Computed values

* 8H-carborundum, N at the C position, Wyckoff position 2b at (1/3, 2/3, 0.84): hybrid DFT (HSE06) (remark: further charges may be stable) ε(+1/0) − E<sub>v</sub> 2.60 eV, E<sub>c</sub> − ε(+1/0) 0.05 eV; vs expt.: SiC (6H, P63mc): defect level below the conduction band 72 meV (single crystal, for N, donor, hexagonal site, N_D 7.8e18 cm-3, Hall effect), defect level below the conduction band 81 meV (for N, donor, h site)